At the r2SCAN+D3(BJ) level, monoclinic Cs1 Hf1 Li2 Rb1 Se4 (P2) shows a calculated bandgap of 3.0 eV. At the HSE06 level, wurtzite boron nitride shows a calculated bandgap of 6.5 eV. Measurements on BN (phase not stated) find a band gap of 6.4 eV (300 K, indirect). At the GW (G₀W₀@HSE06) level, orthorhombic ordered Mg0.5Cd0.25Zn0.25Te (Pmm2) ([010], [100] shear strain component = +1.12%) shows a calculated bandgap of 2.9 eV. At the HSE06 level, K2SrMgP2 (P-4m2) (on the lattice of K2CaMgP2) shows a calculated bandgap of 2.2 eV. According to HSE06, trigonal ordered In0.25Al0.75Sb0.75As0.25 (P3m1) has a calculated bandgap of 0.4 eV. According to TM, orthorhombic Hf1 Pt2 (Fmmm) has a calculated bandgap of 0.0 eV. At the SCAN0 level, monoclinic ordered MnCd0.5Hg0.5S1.5Se0.5 (Pm) (remark: not the ground state) shows a calculated bandgap of 2.2 eV. According to r2SCAN, monoclinic ordered In0.5Al0.5BP2 (Pm) has a calculated bandgap of 0.4 eV. According to HSE06, monoclinic Al3 P3 S3 Tl2 (Pm) has a calculated bandgap of 2.0 eV. According to HSE06, tetragonal Au2 Mo3 (I4/mmm) (cell parameters taken from Ta3Au2) has a calculated bandgap of 0.0 eV. At the r2SCAN level, trigonal Al3 As2 P1 (P3m1) (uniaxially strained by +1% along [1-100]) shows a calculated bandgap of 1.7 eV. According to r2SCAN+SOC, LaScPt2 (Amm2) (on the lattice of LaYPt2) has a calculated bandgap of 0.0 eV. According to SOGGA, orthorhombic ordered Sn0.25Si0.25Ge0.5 (Fmm2) (+4.5% isotropic strain within the (010) plane) has a calculated bandgap of 0.0 eV. According to HSE06+D3(BJ), monoclinic Al2 As1 P1 Se8 (C2) has a calculated bandgap of 1.6 eV. According to r2SCAN+SOC, Hf2PdSb3 (P-4m2) has a calculated bandgap of 0.0 eV. According to r2SCAN+D3(BJ), Cd5S3Se2 (I-4m2) has a calculated bandgap of 1.3 eV. At the r2SCAN0+SOC level, rhombohedral B2 O6 Pb1 Sn1 (R-3) (uniaxially strained by +3% along [0001]) shows a calculated bandgap of 5.9 eV. According to HISS, trigonal S4 Se2 V2 Zr1 (P-3m1) (-1.5% isotropic strain within the (0001) plane) has a calculated bandgap of 0.0 eV. At the HSE06 level, Li3InAg2At6 (P31m) shows a calculated bandgap of 2.8 eV. According to LDA, chalcopyrite magnesium germanium phosphide has a calculated bandgap of 1.3 eV. When MgGeP2 (sphalerite, F-43m) is measured, the band gap is 2.0 eV. According to PBEsol, rhombohedral Ga1 H1 Na1 (R-3m) has a calculated bandgap of 0.0 eV. At the HSE06+D3(BJ) level, rhombohedral Hf1 Se6 Sn2 (R-3) (at 2 gigapascals) shows a calculated bandgap of 0.5 eV. At the B3LYP+SOC level, tetragonal Al2 Ge1 Te1 (I-42d) ([100], [001] shear strain component = +1.5%) shows a calculated bandgap of 2.1 eV. At the PBEsol level, cubic O6 Pb1 Sr2 Ti1 (Fm-3m) (cell parameters taken from Ba2TiPbO6) shows a calculated bandgap of 1.6 eV.